First-principles data

r²SCAN ΔSCF on r²SCAN+rVV10 geometries gives a Cl atom (in ClH2Si; bonded to Si; accepting an H bond from O) of the adsorbed product of the step O-H* + SiH2Cl2 → O-SiH2Cl* + HCl on Ge(100)-(2×1), with one OH and one H on each dimer, and every OH on the same side of the row (coverage 0.78 per nm²) (remark: not checked against measurements; the product may have lower forms) a chemical shift ΔEb of the chlorine 2p3/2 binding energy relative to chlorine bonded to silicon in SiH2Cl2 vapour of -1.87 eV, a Cl 2p3/2 BE shift, initial-state part (reference: Cl bonded to Si in gas-phase SiH2Cl2) of -0.11 eV and a core-hole screening part of the Cl 2p3/2 CLS relative to Cl bonded to Si in an isolated SiH2Cl2 molecule of -1.76 eV.
PBEsol ΔSCF on r²SCAN+rVV10 geometries predicts that a Cl atom (in AlCl2; bonded to Al) of the adsorbed product of the step O-H* + AlCl3 → O-AlCl2* + HCl on surface-hydroxylated m-ZrO2(001) (7.5 OH_br/nm²) (adsorbed at an areal density of 0.93/nm²) (remark: not checked against measurements; the product may have lower forms) has a chemical shift ΔEb of the chlorine 2p3/2 binding energy relative to chlorine bonded to aluminum in AlCl3 vapour of -3.02 eV.